- WGeSi, thin film exposing the (100) face, about 8 Å thick, with palladium in place of the outermost germanium: GGA-PBE work function φ 4.60 eV
- (001)-oriented tetragonal rutile VO2 surface, thickness t = 7.0 Å: LDA work function φ 4.83 eV [experimental value: VO2 (P21/c): work function 4.81 eV]